Simulation summary

compound & space group & method & result \\
\hline
Sb3Te4 & #166 & r2SCAN+rVV10 & net magnetization 0.00 μ_B/atom \\
SnLiRbO2 & #12 & r2SCAN+rVV10 & volume per atom 19.3 A^3/atom \\